DFT results

HSE06 run on wurtzite GaN in P63mc, Fe on Ga's site next to a vacancy of N, charge 0, spin 2, about Cs symmetry, nucleus: Ga with 3 N at 1.94 Å, 3.08 Å from the atom with the most spin finished: quadrupole coupling eQVzz/h of ⁶⁹Ga = 41.5 MHz, field-gradient asymmetry η = 0.05, net spin on the atom (in its Voronoi cell) = 0.013 electrons, net s spin on the atom (in its PAW sphere) = 0.002 electrons, net p spin on the atom (in its PAW sphere) = 0.004 electrons, net d spin on the atom (in its PAW sphere) = 0.001 electrons